Calculated properties

NpCuPO in #129, +2.4% [001] uniaxial strain, lateral dimensions fixed
functional: DFT-PBEsol
mean distance to the nearest neighbour: 2.319 Å
shortest distance from O to its first shell of neighbours: 2.277 Å
longest distance from O to its first shell of neighbours: 2.277 Å

PbAu2SiSe4 in #23, in the unit cell of BaAu2SiSe4
functional: hybrid DFT (HSE06)
mean distance to the nearest neighbour: 2.464 Å
mean distance from the Pb site to its 8 nearest neighbours: 3.512 Å

Co3Ni in #139, +2% [110] uniaxial strain, lateral dimensions fixed
functional: DFT (r2SCAN)
mean distance to the nearest neighbour: 2.476 Å
shortest distance from Ni to its first shell of neighbours: 2.474 Å
longest distance from Ni to its first shell of neighbours: 2.529 Å

TaMnCu6 in #123, in the unit cell of TaMnNi6
functional: DFT-PBEsol
mean distance to the nearest neighbour: 2.494 Å
mean distance from the Cu site to its 12 nearest neighbours: 2.526 Å